DFT results

According to r²SCAN, Co17FeNd2Si8 (space group Fmmm, #69) (remark: 4f moments left out) has a magnetic moment per atom of 0.82 μ_B/atom.
According to r²SCAN, Co2LaGe2 (space group I4/mmm, #139) has a magnetic moment per atom of 0.00 μ_B/atom.